Calculated properties

Crystal & Symmetry & Case & Theory & Remark & Result \\
\hline
BaHfAu$_2$Ga$_2$ intermetallic & P$\bar{6}$m2, hexagonal & - & rSCAN & doubtful: it includes the strain energy of another functional's geometry & formation energy -0.65 eV per atom \\
BaSrLa2Pt8 & Immm & - & PET-MAD-S 1.6 (machine-learned potential) & without LO-TO splitting & highest zone-center phonon frequency 178 cm⁻¹ \\
MnFe2Al3 & P4/mmm & at 4 GPa & GGA-PBEsol & - & change in volume -2.150 % \\
potassium actinium lanthanum telluride K$_2$AcLaTe$_4$ & P2/m, monoclinic & - & MACE-MPA-0 (machine-learned potential) & - & volume 41.1 Å³ per atom \\